Simulation summary

Within r²SCAN, W_Si at the (114)[1-10] symmetric tilt grain boundary in C11b WSi2 (on an Si site 1.9 Å from the boundary plane, one antisite atom per 0.82 nm²) (remark: not checked against measurements) is found to have a segregation energy from a substitutional site in bulk WSi2 (negative if bound) of -1.38 eV.
Within r²SCAN, an O atom (bonded to 2 In and 2 Zn; 2.80 Å from the defect) at an O vacancy holding two H (charge +2; as one H on metal and a hydroxyl; the missing O was bonded to 1 In and 3 Zn; nearest metals Zn at 1.9 Å, Zn at 2.0 Å, In at 2.2 Å, Zn at 2.2 Å and Zn at 2.8 Å) in amorphous In-Zn oxide (In:Zn = 1:2) (remark: such values missed their lab check; a learned potential made the glass; the sign means little, as η is near 1) is found to have a quadrupole coupling C_Q of ¹⁷O of 2.73 MHz and a field-gradient asymmetry η of 0.98.
Within HISS, a substitutional fluorine impurity (F_O) in an amorphous oxide of Ga and Zn in the atomic ratio 1:1 (per-site values, averaged) (remark: a learned potential made the glass; not checked against measurements; a lower hop is often missed; one hop doesn't show how mobile it is) is found to have a lowest single-hop barrier (charge +1, F moves to another place) of 1.71 eV.
Within HSE06, gold at the gallium position in GaAs (total spin moment of 2 μB in the 0 charge state and 1 μB in the -1 charge state) (remark: the spin is unsure; such values missed their lab check) is found to have an emission width at 0 K (electron capture at charge 0) of 0.10 eV and an emission width at 0 K (hole capture at charge -1) of 0.09 eV.